crystal & space group & case & method & remark & result \\
\hline
oxygen vacancy in amorphous In–Sn–O (In:Sn = 5:1) & - & - & HISS & a learned potential made the glass; not checked against measurements & standard deviation over sites of the lowest single-hop vacancy migration barrier, charge +2 0.49 eV \\
In-Zn-O in the amorphous phase (In:Zn at. ratio 1:2) & - & In atom (bonded to 6 O; 3.99 Å from the defect) at an O vacancy holding one H (charge -1; as H on metal; the missing O was bonded to 3 In and 1 Zn; nearest metals In at 2.2 Å, In at 2.2 Å, Zn at 2.3 Å, In at 2.3 Å and In at 3.1 Å) & LAK on r2SCAN geometries & such values missed their lab check, which had only other elements; a learned potential made the glass; it may ionize in a larger cell; metals trap two of the electrons, and in HSE06 such forms are almost never as stable as charge +1 & ¹¹⁵In NMR quadrupolar coupling parameter C_Q -171 MHz \\
GeH$_{4}$ on a suspended single layer of WS$_{2}$ & - & not dissociated, surface concentration 0.72E14 cm-2 & r2SCAN+rVV10 & - & total Bader charge summed over the adsorbate atoms, net of nuclear charge 0.00 e; adsorption-induced change in vacuum level, ΔE$_{vac}$ -0.01 eV \\
amorphous InGaZnO_x (In/Ga/Zn molar ratio 3/1/1) & - & Ga atom (bonded to 4 O at 1.83 to 1.85 Å), sample 5, generated by quenching, no defect introduced & LAK on r2SCAN geometries & such values missed their lab check; a learned potential made the glass & ⁷¹Ga C_Q -7.4 MHz \\
S/Mo(110) at a coverage of 3.6 atoms/nm² & - & recoil ejection of Mo from the surface, single MD trajectory, 8.081 eV outward normal recoil of Mo (10 Mo-Mo, 1 Mo-S surface bonds, depth 1.68 Å below the top atom), cell area 0.84 nm², 0 K & r2SCAN molecular dynamics & - & potential energy change ΔV at 14.41 fs along the trajectory 1.09 eV; potential energy change ΔV at 26.91 fs along the trajectory 2.28 eV; potential energy change ΔV at 43.68 fs along the trajectory 3.35 eV; potential energy change ΔV at 62.7 fs along the trajectory 4.31 eV; potential energy change ΔV at 80.9 fs along the trajectory 5.18 eV; potential energy change ΔV at 106.01 fs along the trajectory 6.21 eV \\
amorphous In-Zn oxide (In:Zn = 1:3) & - & O atom (bonded to 1 In and 3 Zn; 3.40 Å from the defect) at an O vacancy with one H 3.0 Å away (charge -1; as H on metal; the missing O was bonded to 1 In and 3 Zn; the metals nearest to the vacant site are Zn at 1.4 Å, Zn at 1.5 Å, In at 2.1 Å, Zn at 2.5 Å and Zn at 3.2 Å) & r2SCAN & such values missed their lab check; a learned potential made the glass; it may ionize in a larger cell; metals trap two of the electrons, and in HSE06 such forms are almost never as stable as charge +1 & ¹⁷O quadrupolar coupling constant C_Q -1.36 MHz; EFG asymmetry parameter η 0.84 \\
Y-doped polar orthorhombic ZrO$_{2}$ (Pca2₁) with Y on 12.5% of cation sites and charge-compensating vacancies on 3.12% of O sites & - & (001) film, 0% biaxial strain, Zr$_{28}$Y$_{4}$O$_{62}$ SQS cell, homogeneous polarization switching via the tetragonal phase & HSE06 on r2SCAN+rVV10 geometries & not checked against measurements; a more distorted form of the stress-free polar phase is lower; the tetragonal structure is distorted; the reversed state isn't stable & energy barrier to the tetragonal phase 10.4 meV per formula unit \\
gaseous LaEt2(NH2) & - & name: amidodiethyllanthanum & ωB97M-V without VV10//ωB97X-D3(BJ) & not checked against measurements & orientationally averaged static electronic polarizability 17.1 Å³ \\
adsorbate-free MgO(100) & - & etch step CCl4(g) → CCl3 (on 2 Mg) + Cl (on 2 Mg), where the CCl3 is held only through its Cl, with no bond from its C to the surface (CCl4 breaking its C-Cl bond), 1.41 nm² surface cell & rev-vdW-DF2//r2SCAN+rVV10 & not checked against measurements; a far lower form of the product probably exists & ΔE (separated reactants → product) 1.09 eV \\
amorphous Ta2O5 between TiN(001) electrodes & - & Ta atom (bonded to 5 O at 1.88 to 2.19 Å; 3.4 Å into the amorphous Ta2O5 from the electrode's outer plane) in a stack & LAK ΔSCF on r2SCAN geometries & atoms' shifts narrowly missed their lab check; one small model of the interface; a final state screened by an electron from the metal, up to 1 eV under the poorly screened one; the oxide's binding energies are probably too high & shift in Ta 4f core-electron binding energy (CEBE) on going from TaF$_{5}$ gas (vacuum-level zero) to the solid (Fermi-level zero) -9.95 eV \\
intermediate of the gas-phase protolysis Pt(CH3)3Cp + HBr → Pt(CH3)2CpBr + CH4 & - & 2S + 1 = 1, sole reacting bonds: old Pt-C, new H-C & ωB97X-D3(BJ) & - & length of the Pt–C bond that is cleaved in the reaction 2.49 Å; Mayer bond order of the Pt–C bond broken in the reaction 0.37; length of the H–Br bond that is cleaved in the reaction 2.47 Å; Mayer bond order of the H–Br bond broken in the reaction 0.15; r(Pt–Br) for the bond made in the reaction 3.51 Å; MBO of the Pt–Br bond that forms in the reaction 0.20 \\
C_O-H complex near the a-HfO$_{2}$/a-InGaZnO$_{4}$ interface & - & distance from interface 1 into the amorphous InGaZnO$_{4}$: 6.7 Å & r2SCAN & one site in one model; includes a wider rearrangement of the stack; an unsure charge correction; the passivant doesn't stay bonded at the defect; a nearby site is lower; a lower state of another sort isn't counted; not checked against measurements & binding energy of H relative to a free H atom (positive if bound), Fermi level at the VBM of amorphous InGaZnO$_{4}$ 3.52 eV; hydrogen binding energy (positive when bound, relative to the free atom) for a midgap Fermi level in amorphous InGaZnO$_{4}$ 2.76 eV; dissociation energy for release of a free H atom, E$_{F}$ = E$_{CBM}$ of a-InGaZnO$_{4}$ 2.01 eV \\
amorphous InGaZnO_x (In/Ga/Zn molar ratio 4/2/3) & - & O atom (bonded to 1 In, 1 Ga and 1 Zn; to 2 In, 1 Ga and 1 Zn without the defect; 3.54 Å from the defect) at an O vacancy with one H 2.8 Å away (charge -1; as H on metal; the missing O was bonded to 3 In; the metals nearest to the vacant site are In at 1.9 Å, In at 2.0 Å, In at 2.5 Å, In at 3.1 Å and In at 3.2 Å) & r2SCAN & such values missed their lab check; a learned potential made the glass; metals trap two of the electrons, and in HSE06 such forms are almost never as stable as charge +1 & ¹⁷O quadrupolar coupling constant C_Q 2.93 MHz; EFG asymmetry parameter η 0.80 \\
amorphous In-Ga oxide (In:Ga = 1:2) & - & O atom (bonded to 2 Ga; 3.26 Å from the defect) at an O vacancy holding two H (charge +2; as one H on metal and a hydroxyl; the missing O was bonded to 3 Ga; nearest metals Ga at 1.8 Å, Ga at 2.3 Å, Ga at 2.7 Å, Ga at 3.0 Å and Ga at 3.0 Å) & HSE06 on r2SCAN geometries & such values missed their lab check; a learned potential made the glass & ¹⁷O quadrupolar coupling constant C_Q -7.13 MHz \\
rutile stannic oxide & - & iron replacing tin, charge state -1, 5 unpaired electrons & r2SCAN & - & distance of the iron atom from its nominal lattice position 0.00 Å \\
HfZrO4 & Pc & Si on Hf's site next to Sr on Hf's site, polar orthorhombic phase, Hf and Zr in alternate (001) planes, charge -1, spin 1/2, about C1 symmetry, nucleus: Zr with 7 O at 2.05 to 2.27 Å, 2.27 Å from the atom with the most spin & HSE06 & this charge is never the stable one; the isotropic part is numerically unsure by about 3 MHz; the isotropic part lacks core polarization & isotropic component of the ⁹¹Zr hyperfine tensor 10.7 MHz \\
monoclinic HfO2 & P21/c & Y on Hf's site next to a vacancy of O, on the O site with 3 Hf neighbours at a mean 2.08 Å, net spin 1 μB at charge 0 and 0 μB at charge -1 & DD-r2SCAN + one-dimensional multiphonon theory with HSE06 coupling & other routes probably dominate; depends on where the coupling is taken; such values missed their lab check badly, and real capture can be far faster & direct nonradiative multiphonon electron capture cross section at T = 300 K, initial charge state 0 2.1e-17 cm² \\
polar orthorhombic (Pca21) ZrO2 & - & (101) film at +2% biaxial strain, lowest unconstrained path found for polarization reversal in 32 formula units & HSE06 on r2SCAN+rVV10 geometries & - & calculated E$_{g}$ (at the transition state) 5.7 eV \\
polar o-phase (Pca21) ZrO$_{2}$ containing uncompensated O vacancies at a site concentration of 1.56% & - & (111) film, biaxial strain of -2%, Zr$_{32}$O$_{63}$ cell, uniform switching in which the structure passes through the tetragonal phase & r2SCAN+rVV10 & - & volume per cation at the transition state 33.49 Å³; calculated E$_{g}$ (at the transition state) 1.6 eV \\
single Cr atom on suspended pristine single-layer 1H-MoS$_{2}$, 4% biaxial tension applied & - & - & RPBE on r2SCAN+rVV10 geometries & the same calculation in r2SCAN+rVV10 missed its lab check & adsorption energy at the most stable site, relative to the isolated atom (positive = bound) 1.19 eV; transition-state energy for penetration relative to the free atom 0.39 eV \\
Al on Hf's site near the interface of amorphous HfO2 on amorphous SiO2 & - & 0.2 Å into the amorphous HfO2 from interface 2, at a site bonded to 7 O & HSE06 & one site in one model; the glass itself may hold the carrier; not converged with the cell's size; this method missed its lab check & E$_{t}$ − E$_{v}$ (0/-1), a-HfO$_{2}$ 0.81 eV; separation between the amorphous HfO$_{2}$ conduction-band edge and the 0/-1 trap level, E$_{C}$ − E$_{t}$ 4.74 eV; E$_{t}$ − E$_{v}$ (0/-1), a-SiO$_{2}$ 1.28 eV; separation between the amorphous SiO$_{2}$ conduction-band edge and the 0/-1 trap level, E$_{C}$ − E$_{t}$ 6.20 eV \\
sinoite (disilicon dinitride oxide) & - & scandium replacing silicon, spin state with total moment 1 μB for defect charge 0 and 0 μB for defect charge -1 & HISS & such values missed their lab check & E(q = 0, R$_{eq}$ of q = -1) − E(q = 0, R$_{eq}$ of q = 0) 1.10 eV; Huang–Rhys factor on the q = 0 potential energy surface, starting from the q = -1 structure 23; ħω_eff, charge state q = 0, along the 0/-1 configuration coordinate 41 meV; E(q = -1, R$_{eq}$ of q = 0) − E(q = -1, R$_{eq}$ of q = -1) 1.31 eV; Huang–Rhys factor on the q = -1 potential energy surface, starting from the q = 0 structure 23; ħω_eff, charge state q = -1, along the 0/-1 configuration coordinate 49 meV \\
V_O near the interfaces of a Hf$_{0.5}$Zr$_{0.5}$O$_{2}$/SiO$_{2}$ bilayer on Si(001) & - & Hf-coordinated site (CN = 3) in a-Hf$_{0.5}$Zr$_{0.5}$O$_{2}$, d = 1.7 Å from interface 2, the first SiO$_{2}$/Hf$_{0.5}$Zr$_{0.5}$O$_{2}$ junction & HSE06 & one site in one model; not converged with the cell's size; a lower structure may be missing; this method missed its lab check & energy of the +2/0 charge transition level above the valence-band maximum of silicon 0.68 eV; CTL (+2/0) depth below the Si CBM 0.44 eV; E$_{t}$ − E$_{v}$ (+2/0), a-SiO$_{2}$ 4.16 eV; separation between the amorphous SiO$_{2}$ conduction-band edge and the +2/0 trap level, E$_{C}$ − E$_{t}$ 3.32 eV; E$_{t}$ − E$_{v}$ (+2/0), a-Hf$_{0.5}$Zr$_{0.5}$O$_{2}$ 3.81 eV; separation between the amorphous Hf$_{0.5}$Zr$_{0.5}$O$_{2}$ conduction-band edge and the +2/0 trap level, E$_{C}$ − E$_{t}$ 1.50 eV \\
vacancy on the Ga site near the interface of SiO$_{2}$ on both polar surfaces of GaN & - & 0.6 Å into GaN from interface 1, Ga-face GaN (0001) / SiO$_{2}$, mixed 3 N, 1 O coordination & HSE06 & one site in one model; the carrier is trapped on other atoms nearby & total spin magnetic moment (q = +2) 1 μ_B; smallest N-N interatomic distance across the vacant site (charge state +2) 1.09 Å; Hirshfeld spin moment of the Ga atom carrying the most spin, charge state +2 0.27 μ_B \\
(101) surface of α-cristobalite SiO$_{2}$ with a single-silanol density of 4.9 nm⁻² & - & C atom (in C10H28GeO2SbSi2; bonded to 2 H, O and C; one of 2 alike) of the adsorbed product of the step O-Ge(OEt)3* + Sb(SiMe3)3 → O-Ge(OEt)2(Sb(SiMe3)2)* + SiMe3(OEt) (earlier: Ge(OEt)4 binds at O-H and loses OEt as EtOH), coverage 0.61 × 10¹⁴ cm⁻² & r2SCAN ΔSCF on r2SCAN+rVV10 geometries & not checked against measurements; the product may have lower forms; less sure, as electrons probably drifted into a level that the hole pulls down & core-level C 1s binding-energy shift (relative to C bonded to 2 H, O and C in gaseous Ge(OEt)4) 0.09 eV; final-state (screening) part of the C 1s shift (relative to C bonded to 2 H, O and C in gaseous Ge(OEt)4) -0.81 eV \\
indium and lanthanum co-doped AlN, hexagonal BN-like polymorph with planarity enforced, 8.33% and 8.33% of cation sites respectively & - & stress-free, Al$_{40}$In$_{4}$La$_{4}$N$_{48}$ SQS supercell, one configuration & r2SCAN+rVV10 & not checked against measurements & energy relative to the wurtzite phase 310.8 meV per formula unit \\
sapphire (aluminium oxide) & - & gallium-hydrogen pair (Ga$_{Al}$–H$_{i}$), net magnetization 1 μB (q = -2), 0 μB (q = -3), metastable geometry for q = -2 & HSE06 & it has rearranged away from the named sites; the pair isn't bound at some charges; such values missed their lab check & spectral width of the emission at T = 0 K (h⁺ capture, initial q = -3) 0.80 eV \\
CHCHCH surface species on a NiAl(100) slab with aluminum termination & - & - & rev-vdW-DF2 & - & closest C(ads)–Al(surf) contact 2.06 Å; d(C–H) in the adsorbate 1.10 Å; C–C bond length in the adsorbate 1.42 Å \\
cleavage of the Ta–O bond by aqueous F⁻ in the TaO(OH)$_{2}$-OTaO(OH)$_{2}$ cluster model of Ta$_{2}$O$_{5}$ & - & 6 added explicit waters, c(etchant) = 1 mol/L, via initial addition of the new group to the metal & ωB97M-V/C-PCM//B3LYP-D4 & this method missed its lab check; the change with temperature is unreliable; the metal has fewer neighbors than in many solids, so may react far more easily than its film; the metal may hold too few waters; ωB97M-V's barriers on metals are below measured ones; forms with a further bridge, which can be much lower, were left out & log10 of the pseudo-first-order Eyring rate constant per bond in s⁻¹ at 80 °C and 1 mol/L etchant 2.9 \\
MoO$_{2}$Cl$_{2}$ adsorbed on the Si-terminated Mo$_{3}$Si(110) surface pre-covered by 14.8 H nm⁻² & - & surface cell area 1.35 nm² & r2SCAN+rVV10//rev-vdW-DF2 & the same calculation in rev-vdW-DF2 missed its lab check on clean surfaces; the layer rearranges into a higher form than its reference, and a lower one may exist; an adsorbed state may be short-lived; it may split as it lands & weakening of adsorption relative to the clean surface (positive if weaker) 0.24 eV \\
the gas-phase ligand exchange Hf(N(CH3)2)3Cp + AlH3 → HfH(N(CH3)2)2Cp + AlH2(N(CH3)2) & - & - & PBE0-D3(BJ)//ωB97X-D3(BJ) & not checked against measurements & enthalpy change of the reaction at 298 K -12.6 kJ mol⁻¹ \\
tantalum disilicide (TaSi$_{2}$) & P6$_{2}$22 & Zr solute, element-rich limits at μ$_{i}$ = μ$_{i}$(pure element) or where a vacancy formation energy reaches zero, other compounds neglected & RPBE on r2SCAN geometries & the same calculation in r2SCAN missed its lab check; this route is in doubt & equilibrium activation energy for diffusion by the Ta vacancy mechanism, relative to its most stable site (Ta-rich limit) 8.27 eV; equilibrium E$_{a}$ for Ta-vacancy-assisted diffusion from the ground-state site, Si-rich 6.93 eV \\